Formula; Case; Method; Remark; Result
monoclinic zirconia; Ru substituting for Zr (RuZr), charge -3, spin 1/2, about C1 symmetry, nucleus: O with 1 Ru at 2.06 Å and 3 Zr at 2.10 to 2.22 Å, 2.06 Å from the atom with the most spin; DD-PBE0 on HSE06 geometries; this charge is never the stable one; "isotropic ¹⁷O hyperfine coupling a -9.49 MHz; axial ¹⁷O hyperfine coupling b (A∥ = a + 2b) -6.56 MHz; quadrupole coupling eQVzz/h of ¹⁷O -2.43 MHz; net spin on the atom (in its Voronoi cell) 0.038 electrons"
cubic scandium oxide; N–Zr defect pair (NO–ZrSc), charge -2, on the Sc site with 6 O at 2.08 to 2.16 Å, atom: Zr with 5 O at 2.08 to 2.38 Å and 1 N at 2.10 Å, part of the defect; r²SCAN ΔSCF; such values missed their lab check, which had only other elements; "core-level Zr 3d binding-energy shift (relative to Zr on Sc's site at charge +1) -2.64 eV; initial-state part of the Zr 3d shift (relative to Zr on Sc's site at charge +1) -1.82 eV; final-state (screening) part of the Zr 3d shift (relative to Zr on Sc's site at charge +1) -0.82 eV"
non-crystalline Ga-Zn oxide of metal composition Ga:Zn = 1:1; "Ga atom (bonded to 4 O; 3.92 Å from the defect) at an O vacancy with one H 2.5 Å away (charge -1; as H on metal; the missing O was bonded to 1 Ga and 2 Zn; the metals nearest to the vacant site are Ga at 1.6 Å, Zn at 1.7 Å, Zn at 2.2 Å, Ga at 2.9 Å and Ga at 3.3 Å)"; r2SCAN; "such values missed their lab check; a learned potential made the glass; metals trap two of the electrons"; "quadrupole coupling C_Q of ⁷¹Ga -10.7 MHz; field-gradient asymmetry η 0.46"
aqueous HF etching of the Si–O bond of Si(OH)3-OC2H5 (cluster model of deposited SiO2); 1 M etchant, 3 more waters treated explicitly, associative channel; r²SCAN-D4/SMD//B3LYP-D4; this method missed its lab check; "Gibbs energy barrier at 25 °C (largest rise from the reactants or any minimum reached first) 58.4 kJ/mol; log10 of the Eyring rate per bond in s⁻¹ (25 °C, 1 mol/L of etchant) 2.6"